DFT results

Crystal, Space group, System, Functional, Remark, Result
Ga₂S₃TeTl₂, #156, -, MACE-MPA-0+D3(BJ) (machine-learned potential), -, softest optical mode frequency at q = 0 (negative if unstable) 18.13 cm-1
CdMg2S3, P3m1, -, MACE-MPA-0 (machine-learned potential), -, V/N 24.2 Å^3/atom
CaO₄Ti₂, #63, -, LDA, doubtful: it includes the strain energy of another functional's geometry, heat of formation -3.42 eV atom⁻¹
FGaS, #160, at 8 GPa, BEEF-vdW, -, computed minimum direct band gap 3.606 eV
Cd₂SeTe₃Zn₂, #115, -, Stillinger-Weber (force field), without LO-TO splitting, highest optical phonon frequency at Γ 297 cm-1
CoCu2In2, P3m1, at 8 GPa, HSE12s, "doubtful: the run may have ended in a false, metastable or unconverged electronic or spin state", D(E) averaged from about 0.2 eV below to about 0.2 eV above EF 0.353 states/eV per atom; spin polarisation of the electronic states near the Fermi level -48.83 %; maximum site-projected spin moment 2.428 μ_B
Bi₂Cl₂STe, #156, -, rVV10, -, reciprocal of the direction-averaged inverse hole effective mass 1.248 m_0; Hill shear modulus 12.97 GPa; Young's modulus (Voigt–Reuss–Hill average) 33.49 GPa; elastic stiffness c11 56.53 GPa; elastic stiffness c12 23.22 GPa
CsInBr3, Imm2, -4.5% biaxial strain in the (001) plane, r2SCAN, -, total energy per atom referenced to zero strain 13.76 meV atom⁻¹; mean in-plane normal stress in the tension-positive convention -1.240 GPa
Ta₃W₅, #123, -, r2SCAN, -, length of lattice vector a 3.204 angstrom; unit cell dimension c 12.91 angstrom; ρ_calc 18.33 g/cm^3; mean nearest-neighbour (NN) spacing 2.758 angstrom
CuTa₂, #11, -, PBEsol, -, bulk modulus B0 193 GPa
HfZn₃Zr₂, #123, -, WC, -, computed energy band gap 0.00 eV
GaNa₂S₄Y, #82, -, PBEsol, doubtful: it relaxed to a cell whose proportions differ from the given one's by over 8%, elastic stiffness c11 63.08 GPa; elastic stiffness c12 27.21 GPa; elastic stiffness c13 26.19 GPa; elastic stiffness c33 17.36 GPa; elastic stiffness c44 9.14 GPa
As₂TiZr, #164, -, PBEsol, -, heat of formation -0.90 eV atom⁻¹
AgCuPd, #156, -, EAM (force field), -, elastic stiffness c44 33.12 GPa; Hill-averaged Poisson ratio 0.375; vL (polycrystal) 4.295 km/s; transverse acoustic velocity vT in polycrystalline form 1.923 km/s; elastic Debye temperature θD 263.3 K
S₂Se₂SnTi, #6, at 4 GPa, optB88-vdW, -, computed energy band gap 0.00 eV
Nb2Re3, C2/m, -, rSCAN, -, D(E) averaged from about 0.2 eV below to about 0.2 eV above EF 0.722 states/eV per atom